Simulation summary

compound	case	method	remark	stable charge state q for EF anywhere in the InAs band gap [e]
an In dangling bond (backed by two As and one O) near the interface of HfO2 on In-terminated InAs(001)	0.2 Å into the InAs from interface 1, the upper cation-terminated (001) face of InAs against HfO2	r²SCAN	one site in one model; shallow levels aren't counted	1
As_In near the Al2O3/In-terminated InAs(001) interface	6.8 Å into the InAs from interface 1, the upper cation-terminated (001) face of InAs against Al2O3, at a site bonded to 4 As	r²SCAN	one site in one model; shallow levels aren't counted	2